At the DFT-PBEsol level, Ca3Mn2O7 (space group Cmcm) ((001) in-plane biaxial strain of -3.6%) shows a maximum site-projected spin moment of 2.572 Bohr magnetons and a mean in-plane normal stress in the tension-positive convention of -14.02 GPa.
According to PBE+D3(BJ), Ga4In4SSe7 (space group P3m1) (P = 2 GPa) has an a-axis lattice constant of 3.827 angstrom, a cell parameter along the c axis of 31.36 angstrom, a theoretical density of 5.523 g/cc, an average nearest-neighbor distance ⟨dNN⟩ of 2.526 angstrom, a shortest bond length from Se to its first coordination sphere of 2.485 angstrom and a longest Se bond length in the first coordination shell of 2.607 angstrom.
According to PET-OMAD-S (machine-learned potential), AuBi4 (space group Ccce) has an average volume per atom of 29 Å^3/atom.
According to DFT (r2SCAN), BaMn3Ni4O12 (space group Im-3) has a maximum site-projected spin moment of 3.730 Bohr magnetons.
According to MACE-MPA-0 (machine-learned potential), TaNbGe2 (space group R-3m) (remark: without LO-TO splitting) has a highest Γ-point phonon frequency of 220 cm-1.
According to MACE-MPA-0 (machine-learned potential), Fe3Ni3Si2 (space group Pmmm) ((100) in-plane biaxial strain of -1%) has a strain energy of 0.828 meV per atom and a mean in-plane normal stress in the tension-positive convention of -1.195 GPa.
According to SevenNet-0+D3(BJ) (machine-learned potential), HfO5W (space group Pmn2_1) (uniaxial strain ∥ [100]: -1.5%) has a strain energy of 2.438 meV per atom and a stress along the uniaxial loading direction (positive for tension) of -3.601 GPa.
According to DFT-PBE, ordered Si0.5Ge2.5N4 (space group R-3m) has an average volume per atom of 10 Å^3/atom.
According to DFT-PBEsol, a nanosheet of FeMnTe2 (+2% in-plane uniaxial strain perpendicular to the shortest lattice vector, other dimensions fixed) has a density of states within about 0.2 eV of the Fermi energy of 0.642 states/eV per atom, a spin polarization near the Fermi level of 50.10 %, a maximum site-projected spin moment of 2.121 Bohr magnetons, a strain energy of 2.115 meV per atom and an in-plane uniaxial stress (+ tensile, − compressive) of 1.046 N/m.
According to r²SCAN+D4, Al8Se7S (space group Cm) has a calculated band-gap energy of 1.5 eV.
According to r²SCAN+rVV10, AsS (arsenic monosulfide) (space group P6_3mc) has a calculated band-gap energy of 0.0 eV. In the lab, AsS (realgar, P21/c) shows a band gap of 2.5 eV.
At the DFT (LDA) level, B3NP2 (space group Imm2) ((100) in-plane biaxial strain of +2%) shows a calculated band-gap energy of 0.6 eV.